Relaxed structures from a DFT study of randomly placed Pd atoms on Ir sites in Ir (Fm-3m); 2.9 per 100 lattice sites

They can include metastable forms, forms that only their symmetry keeps from distorting, and reference structures, such as a clean host or a free molecule. Many lattices were held, and may come from another functional. Learned potentials proposed many of the starting structures, and made any amorphous part.

A periodic cell (202 Ir and 6 Pd atoms), relaxed in PBEsol with the lattice free:
208
Lattice="3.8416 -9.5859 9.5845 3.8344 -7.677 -11.5066 13.4187 5.7473 0.0065" pbc="T T T"
Ir 3.844 -7.673 -11.504
Ir 5.723 -7.668 -9.578
Ir 7.666 -5.757 -9.571
Ir 11.513 -5.764 -9.595
Ir 9.585 -3.841 -9.583
Ir 13.405 -3.834 -9.583
Ir 17.278 -3.834 -9.581
Ir 15.335 -1.934 -9.583
Ir 5.744 -9.595 -7.658
Ir 9.597 -9.598 -7.658
Ir 3.838 -7.668 -7.667
Ir 7.673 -7.665 -7.667
Ir 11.505 -7.677 -7.668
Ir 5.754 -5.754 -7.669
Ir 9.59 -5.756 -7.667
Ir 13.41 -5.759 -7.654
Ir 17.266 -5.766 -7.653
Ir 7.671 -3.841 -7.672
Ir 11.503 -3.841 -7.666
Ir 15.341 -3.829 -7.653
Ir 13.42 -1.927 -7.666
Ir 15.333 -0.007 -7.658
Ir 5.751 -11.514 -5.756
Ir 9.59 -11.512 -5.753
Ir 7.675 -9.593 -5.763
Ir 11.502 -9.595 -5.753
Ir 5.755 -7.677 -5.754
Ir 13.419 -7.679 -5.753
Ir 3.849 -5.751 -5.761
Ir 7.671 -5.763 -5.753
Ir 11.507 -5.761 -5.753
Ir 15.336 -5.764 -5.756
Ir 5.752 -3.839 -5.754
Ir 17.26 -3.847 -5.75
Ir 7.667 -1.925 -5.752
Ir 11.503 -1.925 -5.751
Ir 15.339 -1.943 -5.768
Ir 13.405 -0.008 -5.763
Ir 9.586 -7.677 -5.75
Ir 17.258 -7.683 -5.748
Ir 9.588 -3.841 -5.749
Ir 13.419 -3.844 -5.747
Ir 9.593 -13.43 -3.837
Ir 7.665 -11.505 -3.84
Ir 11.509 -11.513 -3.835
Ir 15.342 -11.517 -3.839
Ir 5.753 -9.591 -3.835
Ir 9.591 -9.598 -3.835
Ir 13.42 -9.595 -3.837
Ir 17.257 -9.598 -3.831
Ir 3.85 -7.684 -3.831
Ir 7.67 -7.677 -3.836
Ir 11.505 -7.677 -3.831
Ir 15.342 -7.679 -3.831
Ir 19.177 -7.684 -3.83
Ir 5.745 -5.757 -3.839
Ir 9.598 -5.756 -3.837
Ir 13.425 -5.759 -3.831
Ir 17.254 -5.76 -3.83
Ir 3.839 -3.843 -3.845
Ir 7.671 -3.848 -3.838
Ir 11.504 -3.835 -3.827
Ir 15.342 -3.834 -3.835
Ir 5.758 -1.93 -3.848
Ir 9.582 -1.924 -3.831
Ir 13.408 -1.939 -3.83
Ir 7.662 -0.022 -3.845
Ir 11.511 -0.009 -3.834
Pd 15.334 -0.019 -3.838
Ir 13.404 1.921 -3.832
Ir 9.584 -15.333 -1.922
Ir 7.679 -13.427 -1.922
Ir 11.51 -13.439 -1.918
Ir 15.339 -13.418 -1.903
Ir 5.761 -11.516 -1.92
Ir 9.591 -11.51 -1.917
Ir 13.423 -11.51 -1.918
Ir 17.256 -11.517 -1.917
Ir 7.674 -9.593 -1.919
Ir 11.507 -9.593 -1.917
Ir 15.342 -9.592 -1.918
Ir 19.176 -9.595 -1.915
Ir 5.756 -7.675 -1.919
Ir 9.584 -7.671 -1.919
Ir 13.422 -7.677 -1.916
Ir 17.259 -7.678 -1.915
Ir 7.669 -5.758 -1.919
Ir 11.504 -5.762 -1.915
Ir 15.341 -5.762 -1.916
Ir 3.852 -5.745 -1.902
Ir 5.768 -3.852 -1.92
Ir 1.91 -3.837 -1.91
Ir 9.587 -3.844 -1.919
Ir 13.417 -3.841 -1.913
Ir 17.257 -3.844 -1.912
Pd 3.834 -1.922 -1.91
Ir 7.659 -1.909 -1.914
Ir 11.502 -1.916 -1.911
Ir 15.339 -1.939 -1.902
Ir 5.767 0.004 -1.927
Ir 9.598 -0.016 -1.916
Ir 13.411 -0.004 -1.903
Ir 11.488 1.914 -1.905
Ir 13.43 3.826 -1.91
Ir 7.677 -15.344 -0.004
Ir 9.593 -13.425 -0.002
Ir 7.676 -11.507 -0.004
Ir 11.509 -11.508 -0.003
Ir 15.346 -11.515 -0.003
Ir 5.756 -9.596 0.001
Ir 9.592 -9.59 -0.002
Ir 13.433 -9.598 0.005
Ir 17.263 -9.595 0.002
Ir 3.84 -7.676 -0.003
Ir 7.674 -7.679 -0.001
Ir 11.508 -7.677 0
Ir 15.341 -7.675 0
Ir 19.179 -7.682 0.001
Ir 5.752 -5.757 -0.001
Ir 9.588 -5.756 0.001
Ir 13.421 -5.759 0.001
Ir 17.258 -5.76 0.002
Ir 3.839 -3.854 0.003
Ir 7.674 -3.842 -0.001
Ir 11.504 -3.841 0.003
Ir 15.34 -3.841 0
Ir 1.869 -1.936 -0.002
Ir 5.798 -1.94 0.001
Ir 9.587 -1.924 0.001
Ir 13.42 -1.928 0.004
Pd 3.834 0.003 0.002
Ir 7.66 -0.011 0.013
Ir 11.509 -0.015 -0.01
Ir 15.339 -0.011 -0.006
Ir 5.748 1.925 0.012
Ir 9.587 1.915 0.007
Ir 13.43 1.91 -0.009
Ir 11.503 3.845 -0.006
Ir 7.675 -13.422 1.914
Ir 5.759 -11.512 1.915
Ir 9.591 -11.506 1.915
Ir 13.42 -11.509 1.923
Ir 7.673 -9.592 1.914
Ir 11.51 -9.59 1.914
Ir 15.346 -9.598 1.914
Ir 5.76 -7.674 1.919
Ir 9.588 -7.67 1.916
Ir 13.425 -7.674 1.917
Ir 17.253 -7.675 1.921
Ir 7.667 -5.76 1.917
Ir 11.507 -5.759 1.916
Ir 15.345 -5.755 1.919
Ir 3.837 -5.741 1.912
Ir 1.897 -3.852 1.917
Ir 5.772 -3.847 1.92
Ir 9.589 -3.842 1.92
Ir 13.422 -3.84 1.917
Ir 17.255 -3.836 1.919
Pd 3.835 -1.925 1.914
Ir 7.663 -1.913 1.915
Ir 11.508 -1.912 1.925
Ir 15.338 -1.922 1.923
Ir 5.781 0.014 1.933
Ir 9.581 -0.016 1.915
Ir 13.437 -0.019 1.924
Pd 11.507 1.918 1.932
Ir 5.757 -13.412 3.816
Ir 7.676 -11.506 3.841
Ir 5.755 -9.589 3.832
Ir 9.591 -9.589 3.831
Ir 13.424 -9.592 3.84
Ir 3.838 -7.668 3.829
Ir 7.678 -7.677 3.839
Ir 11.51 -7.674 3.842
Ir 15.338 -7.676 3.838
Ir 5.756 -5.753 3.834
Ir 9.592 -5.754 3.834
Ir 13.425 -5.755 3.831
Ir 17.261 -5.757 3.836
Ir 3.836 -3.851 3.848
Ir 7.673 -3.838 3.837
Ir 11.507 -3.838 3.837
Ir 15.345 -3.84 3.84
Ir 9.584 -1.921 3.833
Ir 13.424 -1.925 3.84
Ir 15.338 -0.007 3.843
Ir 11.503 -0.02 3.855
Ir 5.747 -11.516 5.734
Ir 7.675 -9.577 5.747
Ir 9.584 -7.668 5.738
Ir 13.443 -7.672 5.738
Ir 3.837 -5.748 5.749
Ir 11.51 -5.738 5.736
Ir 5.755 -7.669 5.75
Ir 7.673 -5.758 5.756
Ir 15.349 -5.758 5.758
Ir 9.59 -3.836 5.751
Ir 13.43 -3.842 5.753
Ir 17.262 -3.84 5.756
Ir 11.505 -1.917 5.756
Ir 15.341 -1.924 5.759
Ir 5.731 -9.57 7.653
Ir 3.838 -7.669 7.663
Ir 7.687 -7.666 7.653
Pd 11.514 -7.665 7.664
Ir 9.579 -5.736 7.669
Ir 13.433 -5.742 7.67
Ir 15.338 -3.844 7.678

A periodic cell (202 Ir and 6 Pd atoms), relaxed in PBEsol with the lattice free:
208
Lattice="3.8327 -7.6714 -11.5076 -11.5046 3.8319 -7.6715 7.6728 11.508 -3.8341" pbc="T T T"
Ir -1.914 3.832 -21.096
Ir 0 5.751 -21.096
Ir -5.751 -1.923 -19.178
Ir -3.835 -0.002 -19.178
Ir -1.919 1.915 -19.178
Ir -3.836 3.834 -19.179
Ir -0.005 3.834 -19.174
Ir 1.919 5.748 -19.187
Ir -1.922 5.753 -19.179
Ir 0.001 7.67 -19.178
Ir -5.754 -3.838 -17.262
Ir -7.674 -1.921 -17.263
Ir -3.838 -1.919 -17.257
Ir -5.752 -0.001 -17.261
Ir -1.911 -0.008 -17.264
Ir -3.834 1.915 -17.263
Ir -0.002 1.915 -17.261
Ir 3.836 1.915 -17.26
Ir -1.919 3.838 -17.256
Ir 1.917 3.832 -17.26
Ir 5.753 3.836 -17.256
Ir -3.835 5.746 -17.259
Ir 0.002 5.752 -17.266
Ir 3.838 5.754 -17.259
Ir -1.915 7.668 -17.259
Ir 1.917 7.67 -17.251
Ir -0.003 9.585 -17.262
Ir 1.921 5.732 -15.362
Ir -0.011 7.671 -15.357
Ir 3.847 7.679 -15.354
Ir -3.837 -3.834 -15.337
Ir -0.004 -3.837 -15.335
Ir -5.754 -1.92 -15.345
Ir -1.92 -1.921 -15.347
Ir 1.915 -1.917 -15.34
Ir -7.667 -0.003 -15.344
Ir -3.833 0 -15.335
Ir -0.002 0.002 -15.338
Ir 3.835 -0.001 -15.342
Ir -5.753 1.908 -15.337
Ir -1.918 1.919 -15.34
Ir 1.919 1.916 -15.343
Ir 5.753 1.917 -15.339
Ir -3.839 3.826 -15.344
Ir 0 3.831 -15.345
Ir 3.836 3.834 -15.342
Ir 7.674 3.83 -15.338
Ir -1.914 5.759 -15.34
Ir 5.756 5.753 -15.347
Ir -3.835 7.669 -15.343
Ir -1.918 9.588 -15.333
Ir 1.905 9.592 -15.348
Ir 0.001 -5.756 -13.429
Ir -1.922 -3.838 -13.422
Ir 1.917 -3.835 -13.421
Ir -3.838 -1.933 -13.436
Ir 0 -1.918 -13.425
Ir 3.833 -1.92 -13.426
Ir -5.773 -0.002 -13.437
Ir -1.903 -0.007 -13.443
Ir 1.916 0.002 -13.423
Ir 5.753 0.002 -13.422
Ir -7.675 1.92 -13.428
Ir -3.831 1.932 -13.442
Ir -0.003 1.915 -13.421
Ir 3.834 1.918 -13.423
Ir 7.669 1.919 -13.425
Ir -5.755 3.832 -13.428
Ir -1.914 3.84 -13.423
Ir 1.92 3.843 -13.426
Ir 5.748 3.838 -13.424
Ir 9.589 3.838 -13.426
Ir -3.838 5.75 -13.428
Ir -0.009 5.737 -13.43
Ir 3.85 5.737 -13.424
Ir 7.672 5.753 -13.423
Ir -5.75 7.664 -13.421
Ir -1.905 7.653 -13.427
Pd 1.922 7.665 -13.426
Ir 5.744 7.667 -13.425
Ir -3.847 9.586 -13.44
Ir -0.003 9.597 -13.434
Ir -1.913 11.514 -13.44
Ir 1.912 -5.749 -11.507
Ir -0.004 -3.831 -11.501
Ir 3.838 -3.841 -11.508
Ir -1.904 -1.933 -11.507
Ir 1.915 -1.918 -11.506
Ir 5.752 -1.917 -11.506
Ir -7.66 0 -11.51
Pd -3.832 0 -11.516
Ir -0.011 0.002 -11.509
Ir 3.836 -0.004 -11.51
Ir -9.586 1.908 -11.5
Ir -5.762 1.928 -11.493
Ir -1.906 1.931 -11.501
Ir 1.918 1.914 -11.506
Ir 5.752 1.917 -11.503
Ir -7.663 3.833 -11.509
Ir -3.834 3.823 -11.509
Ir -0.002 3.828 -11.508
Ir 3.836 3.837 -11.507
Ir 7.672 3.837 -11.504
Ir -1.918 5.749 -11.523
Ir 1.911 5.738 -11.493
Ir -5.749 5.752 -11.507
Ir 5.756 5.75 -11.507
Ir 9.589 5.752 -11.508
Ir -3.861 7.657 -11.524
Ir 0.021 7.651 -11.509
Ir 3.85 7.673 -11.496
Ir 7.668 7.675 -11.506
Ir -5.739 9.59 -11.506
Pd -1.923 9.588 -11.506
Ir 1.905 9.613 -11.491
Ir -3.847 11.522 -11.512
Ir 0.001 11.503 -11.51
Ir -1.903 13.41 -11.503
Ir 1.922 -3.838 -9.586
Ir -3.825 -1.919 -9.58
Ir 0.003 -1.919 -9.586
Ir 3.834 -1.917 -9.591
Ir -5.764 -0.023 -9.59
Ir -1.907 -0.008 -9.577
Ir 1.92 -0.002 -9.591
Ir 5.753 0.001 -9.592
Ir -7.679 1.923 -9.601
Ir -3.82 1.928 -9.588
Ir -0.004 1.913 -9.574
Ir 3.83 1.922 -9.586
Ir -9.59 3.835 -9.588
Ir -1.916 3.849 -9.588
Ir 1.918 3.844 -9.592
Ir 5.753 3.834 -9.591
Ir -5.749 3.853 -9.603
Ir -3.845 5.739 -9.59
Ir 0.013 5.736 -9.582
Ir -7.675 5.752 -9.591
Ir 3.842 5.757 -9.588
Ir 7.672 5.753 -9.59
Ir -5.74 7.669 -9.586
Pd -1.918 7.666 -9.583
Ir 1.912 7.672 -9.601
Ir 5.753 7.671 -9.591
Ir -3.865 9.602 -9.568
Ir 0.028 9.602 -9.568
Ir 3.842 9.592 -9.586
Ir -1.913 11.506 -9.578
Ir 1.919 11.491 -9.577
Ir -0.013 13.43 -9.57
Ir -1.919 -1.917 -7.671
Ir 1.918 -1.92 -7.674
Ir -3.82 -0.016 -7.682
Ir 0.001 -0.015 -7.686
Ir 3.835 0 -7.674
Pd -5.752 1.917 -7.668
Ir -1.94 1.918 -7.683
Ir 1.933 1.923 -7.689
Ir 5.752 1.918 -7.673
Ir -7.685 3.846 -7.67
Ir -3.826 3.842 -7.672
Ir 0.005 3.845 -7.681
Ir 3.842 3.834 -7.665
Ir -5.758 5.742 -7.673
Ir -1.92 5.733 -7.651
Ir 1.921 5.753 -7.671
Ir 5.758 5.757 -7.67
Ir -3.844 7.668 -7.66
Ir 0.01 7.665 -7.658
Ir 3.836 7.67 -7.669
Ir 7.664 7.673 -7.678
Ir -1.917 9.606 -7.663
Ir 1.919 9.591 -7.672
Ir 5.755 9.59 -7.667
Ir 0.004 11.506 -7.666
Ir 3.841 11.509 -7.666
Ir 1.915 -3.837 -5.756
Ir -1.93 -0.015 -5.752
Ir 1.928 -0.017 -5.752
Pd 0.003 1.915 -5.753
Ir 3.819 1.917 -5.756
Ir 1.93 3.849 -5.75
Ir -1.927 3.853 -5.755
Ir -3.829 5.744 -5.754
Ir 3.833 5.752 -5.753
Ir -1.918 7.671 -5.758
Ir 1.913 7.674 -5.758
Ir 5.749 7.668 -5.751
Ir 3.834 9.59 -5.754
Ir 7.676 9.59 -5.755
Ir 0.005 -1.907 -5.749
Ir -3.812 1.912 -5.735
Ir -5.752 3.849 -5.738
Ir 0.005 5.743 -5.75
Ir 5.752 11.505 -5.748
Ir -5.75 1.913 -3.851
Ir -0.002 -0.012 -3.821
Ir -1.932 1.92 -3.828
Ir 1.935 1.915 -3.821
Ir -0.001 3.85 -3.817
Ir 3.836 3.841 -3.835
Ir 1.922 5.752 -3.832
Ir 3.832 7.673 -3.838
Ir 5.758 9.586 -3.834
Ir -0.004 1.917 -1.932
Ir 1.918 3.836 -1.917
Ir 3.836 5.755 -1.918
Ir 0.002 0 -0.001

A periodic cell (202 Ir and 6 Pd atoms), relaxed in PBEsol with the lattice free:
208
Lattice="0.0024 11.5044 -7.6697 0.0005 -7.6687 -11.5032 -15.3476 -0.0019 0.0019" pbc="T T T"
Ir -15.331 1.902 -17.252
Ir -11.507 1.908 -17.252
Ir -7.672 1.929 -17.255
Ir -3.85 1.907 -17.255
Ir -13.437 3.833 -17.254
Ir -9.607 3.815 -17.259
Ir -5.73 3.816 -17.256
Pd -1.913 3.832 -17.255
Ir -13.441 -1.92 -15.325
Ir -9.579 -1.917 -15.327
Ir -11.509 0.009 -15.322
Ir -7.671 -0.005 -15.333
Ir -3.834 -0.004 -15.337
Ir 0 -0.002 -15.337
Ir -13.428 1.913 -15.336
Ir -9.59 1.92 -15.334
Ir -5.753 1.916 -15.337
Ir -1.916 1.901 -15.324
Ir -15.333 3.842 -15.324
Ir -11.504 3.838 -15.339
Ir -7.671 3.821 -15.325
Ir -3.852 3.839 -15.324
Ir -13.42 5.754 -15.334
Ir -9.601 5.769 -15.311
Ir -5.747 5.769 -15.323
Ir -1.916 5.767 -15.323
Ir -13.431 -3.834 -13.421
Ir -9.592 -3.838 -13.425
Ir -5.751 -3.836 -13.426
Ir -1.916 -3.836 -13.419
Ir -15.342 -1.919 -13.412
Ir -11.503 -1.919 -13.428
Ir -7.676 -1.921 -13.42
Ir -3.842 -1.916 -13.416
Ir -13.43 -0.004 -13.42
Ir -9.593 -0.002 -13.42
Ir -5.75 -0.002 -13.422
Ir -1.916 0.002 -13.424
Ir -11.511 1.911 -13.425
Ir -7.673 1.92 -13.425
Ir -3.833 1.916 -13.423
Ir 0.002 1.917 -13.422
Ir -13.433 3.831 -13.422
Ir -9.591 3.816 -13.431
Ir -5.747 3.829 -13.419
Ir -1.915 3.832 -13.433
Ir -7.659 5.749 -13.444
Ir -11.518 5.751 -13.432
Ir -3.834 5.751 -13.421
Ir 0.003 5.753 -13.418
Ir -9.59 7.668 -13.417
Ir -5.753 7.655 -13.403
Ir -1.913 7.666 -13.421
Ir -13.428 -5.752 -11.501
Ir -9.606 -5.749 -11.512
Ir -5.739 -5.747 -11.515
Ir -1.917 -5.737 -11.517
Ir -11.511 -3.833 -11.506
Ir -7.674 -3.822 -11.519
Ir -3.834 -3.833 -11.506
Ir 0.001 -3.836 -11.503
Ir -13.425 -1.917 -11.502
Ir -9.589 -1.914 -11.489
Ir -5.761 -1.914 -11.495
Ir -1.915 -1.915 -11.509
Ir -15.344 0.004 -11.5
Ir -11.511 0.003 -11.501
Ir -7.673 0.007 -11.507
Ir -3.836 0.004 -11.504
Ir -13.429 1.917 -11.5
Ir -9.59 1.926 -11.499
Ir -5.754 1.916 -11.499
Ir -1.917 1.919 -11.502
Ir -11.53 3.816 -11.511
Ir -7.654 3.821 -11.508
Ir -3.829 3.837 -11.503
Ir -0.001 3.837 -11.505
Pd -9.592 5.746 -11.498
Ir -13.41 5.751 -11.505
Ir -5.77 5.755 -11.499
Ir -1.916 5.755 -11.499
Ir -11.522 7.679 -11.5
Ir -7.659 7.682 -11.496
Ir -3.833 7.666 -11.5
Ir 0.003 7.666 -11.503
Ir -11.499 -5.756 -9.585
Pd -7.675 -5.762 -9.587
Ir -15.33 -5.741 -9.58
Ir -3.86 -5.739 -9.582
Ir -13.432 -3.839 -9.586
Ir -9.601 -3.839 -9.599
Ir -5.743 -3.837 -9.6
Ir -1.916 -3.849 -9.586
Ir -11.524 -1.924 -9.6
Ir -7.669 -1.93 -9.613
Ir -3.823 -1.919 -9.599
Ir -0.002 -1.918 -9.585
Ir -13.428 -0.007 -9.586
Ir -9.589 0.015 -9.601
Ir -5.754 0.015 -9.601
Ir -1.92 -0.005 -9.588
Ir -11.513 1.922 -9.584
Ir -7.67 1.92 -9.587
Ir -3.833 1.919 -9.585
Ir 0 1.919 -9.587
Ir -13.429 3.834 -9.584
Ir -9.592 3.822 -9.572
Ir -5.75 3.837 -9.587
Ir -1.917 3.836 -9.587
Ir -15.343 5.749 -9.581
Ir -7.661 5.749 -9.569
Ir -3.834 5.749 -9.585
Ir -11.525 5.751 -9.557
Ir -13.429 7.67 -9.584
Ir -9.59 7.683 -9.57
Ir -5.75 7.671 -9.584
Ir -1.916 7.673 -9.584
Ir -11.502 9.584 -9.587
Ir -7.672 9.592 -9.583
Ir -3.839 9.587 -9.591
Ir 0.002 9.588 -9.595
Ir -11.523 -3.844 -7.667
Ir -7.675 -3.845 -7.663
Ir -3.823 -3.843 -7.667
Ir 0.001 -3.83 -7.669
Ir -13.418 -1.915 -7.666
Pd -9.585 -1.912 -7.672
Pd -5.762 -1.913 -7.666
Ir -1.927 -1.916 -7.668
Ir -11.525 0.011 -7.666
Ir -7.67 0.026 -7.669
Ir -3.822 0.012 -7.667
Ir -0.001 -0.002 -7.67
Ir -13.427 1.912 -7.67
Ir -9.586 1.906 -7.672
Ir -5.757 1.901 -7.668
Ir -1.921 1.914 -7.672
Ir -11.506 3.815 -7.681
Ir -7.669 3.833 -7.667
Ir -3.839 3.83 -7.668
Ir -0.002 3.825 -7.67
Ir -13.439 5.752 -7.68
Ir -9.575 5.75 -7.693
Ir -5.756 5.751 -7.668
Ir -1.917 5.754 -7.665
Ir -11.508 7.684 -7.682
Ir -7.672 7.669 -7.668
Ir -3.835 7.668 -7.669
Ir 0.001 7.671 -7.67
Ir -13.427 9.583 -7.668
Ir -9.591 9.582 -7.672
Ir -5.753 9.584 -7.67
Ir -1.916 9.572 -7.685
Ir -7.67 11.491 -7.684
Ir 0.001 -1.916 -5.754
Ir 0.002 1.921 -5.751
Ir -13.442 3.819 -5.75
Ir -9.58 3.825 -5.752
Ir -5.753 3.837 -5.752
Ir -1.918 3.837 -5.753
Ir -15.334 5.747 -5.756
Pd -11.511 5.755 -5.755
Ir -7.682 5.757 -5.752
Ir -3.838 5.751 -5.757
Ir -5.752 7.671 -5.75
Ir -1.92 7.683 -5.753
Ir -13.431 -3.835 -5.749
Ir -11.522 -1.916 -5.74
Ir -7.676 -1.921 -5.729
Ir -3.824 -1.918 -5.74
Ir -13.429 0.002 -5.75
Ir -9.594 0.018 -5.739
Ir -5.756 0.021 -5.735
Ir -1.913 0.007 -5.75
Ir -11.513 1.929 -5.75
Ir -7.675 1.921 -5.748
Ir -3.833 1.92 -5.749
Ir -13.441 7.685 -5.749
Ir -9.575 7.685 -5.746
Ir -13.425 -1.921 -3.837
Ir -9.589 -1.932 -3.849
Ir -5.76 -1.921 -3.85
Ir -1.92 -1.92 -3.841
Ir -11.514 -0.005 -3.826
Ir -7.671 -0.003 -3.832
Ir -3.836 -0.005 -3.834
Ir 0.001 -0.004 -3.834
Ir -13.425 1.915 -3.829
Ir -9.59 1.912 -3.835
Ir -5.756 1.915 -3.835
Ir -1.922 1.916 -3.83
Ir -11.511 3.821 -3.821
Ir -7.673 3.834 -3.833
Ir -3.835 3.839 -3.837
Ir 0.001 3.835 -3.835
Ir -1.917 5.748 -3.834
Ir -5.755 5.752 -3.836
Ir -13.436 -0.002 -1.912
Ir -9.592 0.003 -1.913
Ir -5.75 0.005 -1.909
Ir -1.917 0.001 -1.905
Ir -15.346 1.915 -1.917
Ir -11.51 1.92 -1.918
Ir -7.674 1.918 -1.905
Ir -3.837 1.919 -1.918
Ir -15.336 -0.002 -0.011
Ir -11.514 0.001 -0.001
Ir -3.846 -0.002 -0.012
